First-principles data

crystal	symmetry	case	functional	result
Cd2In3GaO8	R-3m	+0.8% biaxial strain in the (0001) plane	PBE	strain normal to the (0001) plane -0.676 %
Ge2Si	Imma, No. 74	-	PET-OMAD-S (machine-learned potential)	volume 22 Å³/atom
SnAsF	P3m1, No. 156	under an applied pressure of 2 GPa	vdW-DF-cx	volume 20 Å³/atom
InGaN2	Cm, No. 8	ε_[010] = +0.5%, uniaxial	PET-OMat-S (machine-learned potential)	energy relative to the unstrained cell 0.221 meV/atom; uniaxial stress, positive in tension 1.023 GPa